Calculated properties

According to r²SCAN, tetragonal CeNiN in P42/mmc, no. 131 has a maximum local moment m_max of 0.71 Bohr magnetons, a μ0M of 0.00 T, a magnitude of the spin polarisation of the Fermi-level density of states of 0.0 % and a FM stabilisation energy against the most favourable competing order of -9 meV per magnetic atom. According to G0W0 with spin-orbit coupling, beta-lead(II) oxide in Pbcm, no. 57 has a theoretical band-gap energy of 3.0 eV. Measurements on it find a band gap of 2.8 eV (massicot (β), approximate value). According to r2SCAN+rVV10, NaSnP in P63mc has a net magnetization of 0.0 μB per atom. According to PBEsol, orthorhombic dimolybdenum nitride in Pnnm, no. 58 has a calculated density of 9.57 g/cm³ and a DOS at EF of 0.60 per eV per atom. When Mo2N (fcc, Fm-3m) is measured, the density is 9.46 g/cm³.